Calculated properties

Crystal & System & Functional & Result \\
\hline
gaseous Mo(NtBu)(NH2) & name: amido(tert-butylimido)molybdenum & ωB97X-D3(BJ) & zero-point energy 4.114 eV \\
gaseous SO2I2⁺ & doublet, in loosely held pieces, cation of: diiododioxosulfur & ωB97X-D3(BJ) & zero-point energy 0.239 eV; lowest normal-mode frequency (harmonic) 25 cm^-1; largest harmonic wavenumber 1406 cm^-1 \\
gaseous NHF⁻ & triplet, in loosely held pieces, anion of: fluorohydridonitrogen & ωB97X-D3(BJ) & zero-point energy 0.264 eV \\
gaseous SnF4(SMe2)⁻ & doublet, anion of: (dimethyl sulfide)tetrafluorotin & ωB97X-D3(BJ) & zero-point energy 2.296 eV \\